r²SCAN gives F interstitial in amorphous In-Ga-O (In:Ga = 1:5) (site occupied as fluoride at defect charge -1, F bound 1.98 Å from Ga and 2.23 Å from In, electron chemical potential at the CBM, ½F2 reference state) (remark: a learned potential made the glass; not checked against measurements; one site in one model) an E_f (q = -1) of -3.06 eV.

RPBE//rev-vdW-DF2 predicts that the reaction SiBrI2* → SiI2* + Br* on Si-terminated hexagonal MoSi2(10-11) (remark: not checked against measurements; the surface itself rearranges) has a reaction energy E_rxn, non-interacting separate adsorbates of -0.71 eV.